PBEsol0+SOC gives monoclinic AsBaH (P21/m, #11) a θD from elastic constants of 228.9 K.
WC predicts that CsYIn2Br6 (R3) has a θD from elastic constants of 71.33 K.
DFT (PBEsol) predicts that rhombohedral HgS3Zn2 (R3m, #160) has a θD from elastic constants of 256.6 K.
PET-OMAD-S (machine-learned potential) predicts that wurtzite magnesium selenide has a θD from elastic constants of 210.1 K.
DFT (PBEsol) predicts that orthorhombic CdCu2Se2SiTe2 (Fmm2, #42) has a θD from elastic constants of 231.9 K.
DFT (PBEsol) predicts that tetragonal ordered Ba0.5Sr0.5Ga (P4/mmm, #123) has a θD from elastic constants of 211.0 K.
DFT (PBEsol) gives tetragonal ordered Ga2CS0.5Se0.5 (I-4, #82) a θD from elastic constants of 450.8 K.
DFT-LDA gives TlMgBiBr6 (P312) a θD from elastic constants of 118.0 K.
DFT (PBEsol) predicts that rhombohedral sodium metathioantimonite (R3m, #160) has a θD from elastic constants of 275.2 K.
hybrid DFT (HSE06) predicts that rhombohedral NSc2Y (R-3m, #166) has a θD from elastic constants of 330.0 K.
DFT (PBEsol) gives tetragonal GaRu2W (P4/mmm, #123) a θD from elastic constants of 403.1 K.
GFN1-xTB (tight binding) gives tetragonal C5Si4Ti (I-4m2, #119) a θD from elastic constants of 791.6 K.
DFT (PBEsol) gives monoclinic Al2HgSe2Te2 (C2, #5) a θD from elastic constants of 197.9 K.
DFT (PBEsol) gives Zr2PdN (R3m) a θD from elastic constants of 370.7 K.
PET-OMat-S (machine-learned potential) predicts that Al4GaP4As (Imm2) has a θD from elastic constants of 472.1 K.
DFT (PBEsol) gives hexagonal MgO3Pd (P6322, #182) a θD from elastic constants of 457.8 K.
DFT (PBEsol) gives BaCaAg4Si4 (Cmmm) a θD from elastic constants of 328.3 K.
DFT (PBEsol) gives orthorhombic As2La3S (Immm, #71) a θD from elastic constants of 295.2 K.
DFT (r2SCAN) gives tetragonal FLaTe (P4/nmm, #129) a θD from elastic constants of 265.9 K.
DFT (r2SCAN) predicts that monoclinic ordered Mg0.5Hg0.5Se0.5Te0.5 (Cm, #8) has a θD from elastic constants of 164.1 K.
DFT (PBEsol) predicts that monoclinic zirconium disulphide (P21/m, #11) has a θD from elastic constants of 371.3 K.
DFT (PBEsol) gives monoclinic BiBrMgSe2 (C2/m, #12) a θD from elastic constants of 206.1 K.
DFT (r2SCAN) predicts that tetragonal N5Sc4Y (I4/m, #87) has a θD from elastic constants of 823.2 K.
hybrid DFT (HSE06) gives Sn2GeSi (Pmm2) a θD from elastic constants of 302.1 K.